DFT results

| crystal | space group | case | method | d$_{min}$(C-B) [Å] | C offset from the closest perfect-lattice B position (a vacancy) [Å] |
|---|---|---|---|---|---|
| titanium diboride | P6/mmm, no. 191 | C trapped at a vacancy of B, carbon with 3 B in its first coordination shell | DFT-r2SCAN | 1.70 | 0.00 |